Calculated properties

Formula & Symmetry & System & Functional & Remark & Isotropic hfcc a(³¹P) [MHz] & b(³¹P) (A∥ = a + 2b) [MHz] \\
\hline
4H-SiC & P63mc & P on Si's site next to interstitial C, 4H polytype, charge +1, spin 1, on the hexagonal site of Si, about Cs symmetry, nucleus: P with 4 C at 1.70 to 1.82 Å, part of the defect, 2.61 Å from the atom with the most spin & r²SCAN on HSE06 geometries & the isotropic part lacks core polarization & 170 & 9.69 \\
GaP & - & V_Ga, charge -2, spin 1/2, about C3v symmetry, nucleus: P with 3 Ga at 2.35 to 2.36 Å, with the most spin & DFT-HSE06 & the isotropic part lacks core polarization & 487 & 213 \\
zinc-blende InP & F-43m & O on P's site, charge 0, spin 1/2, about Td symmetry, nucleus: P with 4 In at 2.56 Å, 7.23 Å from the atom with the most spin, mean of 12 alike, the higher in isotropic coupling's size of 2 such & PBEsol on HSE06 geometries & the isotropic part lacks core polarization; in a test radical the isotropic part was over 25% off the all-electron value & 3.48 & 0.50 \\